Simulation summary

Crystal & Case & Functional & Remark & Result \\
\hline
GaAs:Sn (F-43m, N_Sn = 6.9×10²⁰ cm⁻³, 3.12% of Ga sites) & periodic array of neutral dopants, at the undoped r2SCAN lattice, no spin-orbit coupling & TASK on r²SCAN geometries & not checked against measurements; the mass is rough, as the band is strongly mixed & band velocity relative to the undoped band's (corrected for the array's band folding, at the Fermi surface) 0.91 \\
GaAs (F-43m) with 6.25% of the Ga atoms replaced by Be (1.4×10²¹ cm⁻³) & periodic array of neutral dopants, at the undoped r2SCAN lattice, no spin-orbit coupling & LAK on r²SCAN geometries & not checked against measurements & band velocity relative to the undoped band's (corrected for the array's band folding, at the Fermi surface) 0.98; spectral weight kept by the unfolded band (at the Fermi surface) 98 %; share of the band on Be (at the Fermi surface) 1.6 %; share of the band on the replaced atom before doping (at the Fermi surface) 1.8 % \\
arsenic-doped silicon (Fd-3m) with a substitutional dopant concentration of 7.7×10²⁰ cm⁻³ (1.56 at.%) & periodic array of neutral dopants, at the undoped r2SCAN lattice, no spin-orbit coupling & TASK on r²SCAN geometries & not checked against measurements & band velocity relative to the undoped band's (corrected for the array's band folding, at the Fermi surface) 0.97; spectral weight kept by the unfolded band (at the Fermi surface) 78 %; share of the band on As (at the Fermi surface) 6.0 %; share of the band on the replaced atom before doping (at the Fermi surface) 1.6 % \\
arsenic-doped silicon (Fd-3m) with a substitutional dopant concentration of 9.2×10²⁰ cm⁻³ (1.85 at.%) & periodic array of neutral dopants, at the undoped r2SCAN lattice, no spin-orbit coupling & r²SCAN & not checked against measurements & band velocity relative to the undoped band's (corrected for the array's band folding, at the Fermi surface) 0.98; spectral weight kept by the unfolded band (at the Fermi surface) 96 %; share of the band on As (at the Fermi surface) 4.7 %; share of the band on the replaced atom before doping (at the Fermi surface) 1.9 % \\
Si₃Ge (space group P-4m2) in which As replaces 2.08% of the Si atoms (7.5×10²⁰ cm⁻³) & ordered alloy, periodic array of neutral dopants, site beside 2 Si and 2 Ge, at the undoped r2SCAN lattice, site symmetry mm2, no spin-orbit coupling & HSE06 on r²SCAN geometries & not checked against measurements; another form is close in energy, and other methods may prefer it & band velocity relative to the undoped band's (corrected for the array's band folding, at the Fermi surface) 0.99; spectral weight kept by the unfolded band (at the Fermi surface) 92 %; share of the band on As (at the Fermi surface) 5.0 %; share of the band on the replaced atom before doping (at the Fermi surface) 1.5 % \\
Ge (Fd-3m) with Tl on 1.56% of the Ge sites (6.8×10²⁰ cm⁻³) & periodic array of neutral dopants, at the undoped r2SCAN lattice, no spin-orbit coupling, conduction band edge taken at L & TASK on r²SCAN geometries & not checked against measurements & band velocity relative to the undoped band's (corrected for the array's band folding, at the Fermi surface) 0.99; spectral weight kept by the unfolded band (at the Fermi surface) 81 %; share of the band on Tl (at the Fermi surface) 6.0 %; share of the band on the replaced atom before doping (at the Fermi surface) 1.6 % \\
nitrogen-doped germanium (Fd-3m) with a substitutional dopant concentration of 3.4×10²⁰ cm⁻³ (0.781 at.%) & periodic array of neutral dopants, at the undoped r2SCAN lattice, no spin-orbit coupling, conduction band edge taken at L & r²SCAN & not checked against measurements & band velocity relative to the undoped band's (corrected for the array's band folding, conduction band, at the level that one electron per dopant would reach) 0.76; spectral weight kept by the unfolded band (conduction band, at the level that one electron per dopant would reach) 80 %; share of the band on N (conduction band, at the level that one electron per dopant would reach) 3.0 %; share of the band on the replaced atom before doping (conduction band, at the level that one electron per dopant would reach) 0.8 % \\
Sr-substituted InGaZnO₄ (R3m, 25% of the Zn sublattice, 3.1×10²¹ cm⁻³) & crystal with Ga and Zn in separate layers, periodic array of neutral dopants, at the undoped r2SCAN lattice, no spin-orbit coupling & r²SCAN & not checked against measurements & band velocity relative to the undoped band's (corrected for the array's band folding, conduction band, at the level that one electron per dopant would reach) 1; spectral weight kept by the unfolded band (conduction band, at the level that one electron per dopant would reach) 89 %; share of the band on Sr (conduction band, at the level that one electron per dopant would reach) 1.0 %; share of the band on the replaced atom before doping (conduction band, at the level that one electron per dopant would reach) 1.9 % \\